Calculated properties

Q: What does r²SCAN-L give for GaPtZr4 [P4/mcc]?
A: The N(E) within ~0.4 eV of EF is 1.207 states/eV per atom.

Q: What does HSE03 give for ScCoNiGe2 [I-4m2]?
A: The N(E) within ~0.4 eV of EF is 0.342 states/eV per atom, the DOS spin polarization near EF is 5.27 % and the largest local magnetic moment (spin contribution) is 1.614 μ_B.